Computed values

Crystal	Symmetry	Method	Remark	net spin moment [μB per atom]
Rh2InPb	No. 225	r²SCAN	-	0.17
Sn2RuBr6	No. 148	vdW-DF-cx	-	0.00
ScMg	P-6m2	PBE	-	0.00
Pb2FeTaO6	P4/mmm	r2SCAN+U	-	0.00
ordered Cs1.5Rb1.5AuN6	No. 10	r2SCAN+rVV10	-	0.00
BiSiS3	R-3	r2SCAN+rVV10	-	0.00
Li10Cu2BN5	No. 166	r²SCAN	-	0.00
Ba3CrO5	No. 127	r2SCAN+U	-	0.00
ordered Mg0.5Hg0.5F2	No. 65	HSE06	-	0.00
CaSc2I6	P312	r2SCAN+rVV10	-	0.00
CsCo2O(BO3)	No. 190	r²SCAN	-	0.00
TbPtAs	P63mc	r²SCAN	4f moments left out	0.00
Ru2SbS3	No. 12	r2SCAN+rVV10	-	0.00
NaInTe2	No. 140	r²SCAN	-	0.00
TaWB8	No. 187	r²SCAN	-	0.00
Hf2WOs3	No. 194	PBE	-	0.00
Li3Ni3SnGe	R3m	r²SCAN	-	0.00
SmTaON2	No. 19	PBE	4f moments left out	0.00
La3NI3	No. 162	r2SCAN+rVV10	-	0.14
RbYTe2	No. 164	r2SCAN+rVV10	-	0.00
BiCdS2Cl	No. 62	PBE	-	0.00
Rb2NaGaBi2	No. 72	r2SCAN+rVV10	-	0.00
LiMgBN2	I-4m2	r2SCANh	-	0.00
NbSe2I2	No. 12	r2SCAN+rVV10	-	0.00
Sr2ThHfO6	No. 14	r²SCAN	-	0.00
LiTi2Al	No. 225	PBE	-	0.00
Pb2MnTeO6	No. 225	r²SCAN	-	0.00
Sr3Zn2O4I2	I4/mmm	r2SCAN+rVV10	-	0.00
AgBi2VO6	No. 8	r²SCAN	-	0.00
FeO	No. 14	r2SCAN+U	-	0.00
VRhPd2	P4/mmm	r²SCAN	-	0.00
hexagonal BaI2	-	HSE06+D3	-	0.00